First-principles data

Within r2SCAN+rVV10, La$_8$GeSe$_3$S$_4$ (R$\bar{3}$m) is found to have a permittivity at 633 nm (ε1) of 0.21 and a permittivity at 633 nm (ε2) of 4.7.